Computed values

O vacancy in the vicinity of the a-Al$_2$O$_3$/a-ZrO$_2$ interface (site in the amorphous ZrO$_2$ film, 0.6 Å off interface 1, CN = 3 (Zr)) was studied in r2SCAN (remark: one site in one model; the glass itself may hold the carrier; not converged with the cell's size; the same calculation in HSE06 missed its lab check), where its transition level above valence band of amorphous ZrO2 (+1/0) equals 3.28 eV.